Compound, Space group, Functional, Electron effective mass m* [m_e]
LiScTeS4, Imma, DFT-r2SCAN, 0.34
Br8CdNa2U, No. 10, r²SCAN+U, 15.00